{"formula": "SrGa2", "sg": "P6/mmm", "xc": "DFT-r2SCAN", "density of states within about 0.4 eV of the Fermi level [states/eV per atom]": 0.377}
{"formula": "rock-salt yttrium antimonide", "xc": "DFT-PBE", "density of states within about 0.4 eV of the Fermi level [states/eV per atom]": 0.162}
{"formula": "monoclinic W₃MoSi₈", "sg": "C2/m", "case": "neutral point defect V_W (site 1 of 2), calculated in a cell of 36 atoms", "xc": "DFT-PBE", "density of states within about 0.4 eV of the Fermi level [states/eV per atom]": 0.117}
{"formula": "trigonal GaAlBi₂", "sg": "P3m1", "case": "with +2% equibiaxial strain applied parallel to (0001)", "xc": "PBE+D3", "density of states within about 0.4 eV of the Fermi level [states/eV per atom]": 0.082}
{"formula": "monoclinic Ru₂Cu₃Al₅", "sg": "C2/m", "case": "point defect Ge_Al (next to 6 Al, 4 Cu and 4 Ru), 10% Ge doping", "xc": "BLYP", "density of states within about 0.4 eV of the Fermi level [states/eV per atom]": 0.302}
{"formula": "rhombohedral CoNiSi₄", "sg": "R-3m", "case": "point defect Ge_Si (4-fold site), 6.25% Ge doping", "xc": "DFT-r2SCAN", "density of states within about 0.4 eV of the Fermi level [states/eV per atom]": 0.184}
{"formula": "tetragonal CaHfAg₂Sn₄", "sg": "P4/mmm", "xc": "DFT (LDA)", "density of states within about 0.4 eV of the Fermi level [states/eV per atom]": 0.434}
{"formula": "rhombohedral MgSnAs₂", "sg": "R3m", "case": "point defect In_Mg, 14.3% In doping", "xc": "DFT-PBEsol", "remark": "doubtful", "density of states within about 0.4 eV of the Fermi level [states/eV per atom]": 0.133}
{"formula": "orthorhombic ThTiB₄", "sg": "Cmmm", "xc": "DFT-r2SCAN", "density of states within about 0.4 eV of the Fermi level [states/eV per atom]": 0.297}
{"formula": "fluorite-type PtGa₂", "case": "point defect Pb_Pt, 1 out of 8", "xc": "WC", "density of states within about 0.4 eV of the Fermi level [states/eV per atom]": 0.373}
{"formula": "Zr5Ge3", "sg": "P63/mcm", "case": "Ga substituting for Ge, 16.7% Ga", "xc": "PW91", "density of states within about 0.4 eV of the Fermi level [states/eV per atom]": 0.563}
{"formula": "orthorhombic Ti₂NbVSi₈", "sg": "Pmm2", "case": "point defect Ge_Si (site 1 of 8), 12.5% Ge doping", "xc": "RPBE", "density of states within about 0.4 eV of the Fermi level [states/eV per atom]": 0.449}
{"formula": "cubic VNiSi", "sg": "F-43m", "case": "point defect Ta_V, 1 out of 8", "xc": "DFT-PBE", "remark": "doubtful", "density of states within about 0.4 eV of the Fermi level [states/eV per atom]": 0.926, "spin polarisation near the Fermi level [%]": 69.91}
{"formula": "WVS2Se2", "sg": "P3m1", "case": "neutral O interstitial, 24-atom cell", "xc": "DFT-PBE", "remark": "doubtful", "density of states within about 0.4 eV of the Fermi level [states/eV per atom]": 0.249, "spin polarisation near the Fermi level [%]": -11.28}
{"formula": "MnPO4", "sg": "Cmcm", "xc": "DFT (LDA)", "density of states within about 0.4 eV of the Fermi level [states/eV per atom]": 0.155, "spin polarisation near the Fermi level [%]": 99.98, "largest spin moment on one atom [μB]": 3.888}
{"formula": "monoclinic LaTi₃Si₄", "sg": "Pm", "case": "neutral point defect V_Si (site 3 of 4), calculated in a cell of 32 atoms", "xc": "DFT-r2SCAN", "density of states within about 0.4 eV of the Fermi level [states/eV per atom]": 0.656}
{"formula": "hexagonal SrCuP", "sg": "P6₃/mmc", "case": "neutral point defect V_Cu, calculated in a cell of 24 atoms", "xc": "DFT-PBEsol", "remark": "doubtful", "density of states within about 0.4 eV of the Fermi level [states/eV per atom]": 0.176}
{"formula": "A15 Ti3Ir", "sg": "Pm-3n", "xc": "LAK", "density of states within about 0.4 eV of the Fermi level [states/eV per atom]": 1.111}
{"formula": "monoclinic TaNbP₂", "sg": "Cm", "case": "point defect Ge_P (site 1 of 6), 16.7% Ge doping", "xc": "DFT-PBE", "remark": "doubtful", "density of states within about 0.4 eV of the Fermi level [states/eV per atom]": 0.355}
{"formula": "NbPtS₄", "case": "free-standing 2D crystal", "xc": "WC", "density of states within about 0.4 eV of the Fermi level [states/eV per atom]": 0.484}
{"formula": "tetragonal RhCoAl₂", "sg": "P4/mmm", "case": "point defect Pd_Rh, 25% Pd doping", "xc": "vdW-DF2", "density of states within about 0.4 eV of the Fermi level [states/eV per atom]": 0.382, "spin polarisation near the Fermi level [%]": 20.57, "net spin moment of the cell [μB]": 1.716, "largest spin moment on one atom [μB]": 0.466}
{"formula": "hexagonal Hf₅Si₃", "sg": "P6₃/mcm", "case": "point defect Nb_Hf (15-fold site), 10% Nb doping", "xc": "DFT-PBE", "density of states within about 0.4 eV of the Fermi level [states/eV per atom]": 0.569}
{"formula": "trigonal HfZrTiN₃", "sg": "P3m1", "case": "point defect Mo_Ti, biaxial ε∥ = +3% on (0001), doping level 1/4", "xc": "DFT-PBEsol", "density of states within about 0.4 eV of the Fermi level [states/eV per atom]": 0.362}
{"formula": "tetragonal Co₂HfSi₂", "sg": "I4/mmm", "case": "point defect Zr_Hf, -1.5% biaxial strain in the (001) plane (indexed on the ordered cell), 1 in 5", "xc": "DFT-PBE", "density of states within about 0.4 eV of the Fermi level [states/eV per atom]": 0.538}